| Formula | System | Functional | Remark | Principal HFCC A(⁷⁵As), smallest in magnitude [MHz] | Principal HFCC A(⁷⁵As), intermediate in magnitude [MHz] | Largest-magnitude principal value of the ⁷⁵As hyperfine tensor [MHz] |
|---|---|---|---|---|---|---|
| ZB GaAs | (Vac_As–H_i) defect complex, charge +1, spin 1/2, about Cs symmetry, nucleus: As with 4 Ga at 2.44 to 2.46 Å, 2.46 Å from the atom with the most spin | hybrid DFT (HSE06) | this charge is never the stable one; the isotropic part lacks core polarization; in a test radical the isotropic part was over 25% off the all-electron value | 95.0 | 99.9 | 165 |